Computed values

| formula | symmetry | case | functional | result |
|---|---|---|---|---|
| MgB2N2 | R-3m, No. 166 | - | a learned potential, on a structure that the potential relaxed and DFT didn't | volume after relaxation with a machine-learning interatomic potential instead of DFT 7.17 A^3/atom; MLIP formation energy (MLIP-relaxed structure, no DFT relaxation) -0.701 eV per atom; ML-potential decomposition energy (negative if stable, structure relaxed by the potential and not by DFT) 364 meV per atom |
| Ag2BiXeF11 | C2/c, No. 15 | - | DFT-HSE06 | computed lowest direct bandgap 1.36 eV |
| CoPd5Si2 | P21/m | (011) surface | DFT-r2SCAN | work function 4.74 eV |
| Ce3EuErN5 | R-3m, No. 166 | - | DFT-r2SCAN | average volume per atom 15.9 A^3/atom |